Calculated properties

Compound  Symmetry  System  Method  Remark  Result
reaction 1/2 Mo3Si(s) + MoOCl4(g) → 2 MoCl2(s) + 1/2 SiO2(s) + 1/2 Mo(s)  -  -  r²SCAN+rVV10//rev-vdW-DF2  this method missed its lab check, putting depositions too far uphill  reaction energy without zero-point or thermal corrections -4.07 eV; thermodynamic driving force as ΔG of reaction at 200 °C, each gas at 1 bar -2.88 eV; thermodynamic driving force as ΔG of reaction at 300 °C, each gas at 1 bar -2.65 eV; thermodynamic driving force as ΔG of reaction at 400 °C, each gas at 1 bar -2.42 eV
first intermediate in the aqueous cleavage of the Si-O bond of SiF2-O in the ring SiF2O(SiH2O)2 (a cluster model of strained SiO2) by water (helped by H3PO4)  -  3 further explicit waters, etchant at 1 mol/L, associative path; at this point: adduct  B3LYP-D4/C-PCM  -  distance between the central Si and the leaving O 1.752 Å
BPSG (Si28B6P4O75 model, Si:B:P = 14:3:2)  -  reaction Si-O + HF → Si-F + H-O of one molecule with one Si-O bond, site selected as typical, Si–O distance 1.61 Å, first shell of 4 O for the attacked Si and 2 Si for the leaving O, Si–O–Si = 137°  transition-state theory on r²SCAN+rVV10  not checked against measurements; the glass is a bond-switching model; the highest of 2 saddles; rough, as the saddle's unstable mode wasn't resolved; no tunnelling or back reaction  base-10 logarithm of the ZPE-inclusive rate prefactor in s⁻¹ at 25 °C 11.6; intrinsic rate constant at 400 °C with the molecule in place at the bond (log10 of the value in s⁻¹) 3.2; log10 of the reaction rate per bond in s⁻¹ at 400 °C, in equilibrium with the gas at 1 bar -1.6; base-10 logarithm of the ZPE-inclusive rate prefactor in s⁻¹ at 400 °C 11.7; intrinsic rate constant at 900 °C with the molecule in place at the bond (log10 of the value in s⁻¹) 6.8; log10 of the reaction rate per bond in s⁻¹ at 900 °C, in equilibrium with the gas at 1 bar 1.4
arsenic triselenide (As2Se3)  C2/m, No. 12  Zn incorporated on the As sublattice, Wyckoff 4i, first shell of 6 Se, mean neighbour distance 2.68 Å, at the chemical-potential limit most favourable to the defect (Zn: -1.66 eV, As: -0.31 eV, zero = pure element)  r²SCAN+rVV10 with HSE06 band edges + a hydrogenic model with r²SCAN's band mass  not checked against measurements  ΔE_f(q = 0) with the Fermi energy at the VBM 0.92 eV
gaseous TiCpF3⁻  -  doublet, anion of: (cyclopentadienyl)trifluorotitanium  ωB97X-D3(BJ)  -  smallest F–Ti–F bond angle 97 degrees; ∠(F–Ti–F)_max 116 degrees
(110)-stacked superlattice of SrO and BaO, both in the sodium chloride structure  -  alternating 2 and 1 cation planes, zero stress  r²SCAN+rVV10  not checked against measurements  energy relative to 0.667 rock-salt SrO + 0.333 rock-salt BaO 49.2 meV per formula unit
H-terminated Ge(111) (one H per surface Ge atom)  -  etch step (*Ge)3GeH + H2O(g) + H2O(g) → (*Ge)2GeH(OH) + *GeH + H2O(g) (H2O breaking the Ge-Ge back bond, with a second H2O as the proton's relay), 1.25 nm² surface cell  r²SCAN+rVV10  its k-points omit Γ, so the gap may be too wide  slab LUMO energy vs. vacuum after reaction, with any gas-phase product removed -3.01 eV
the reaction SiHF2* → SiF2* + H* on Si/Ti-terminated C54-TiSi2(131) (axes a < b < c)  -  -  rev-vdW-DF2  this method missed its lab check  activation energy from the adsorbed reactant 0.59 eV